## Co2CrGe Heusler alloy
r2SCAN results
mass per unit volume: 8.75 g/cm³
cohesive energy per atom: 4.30 eV/atom
D(E_F): 0.486 per eV per atom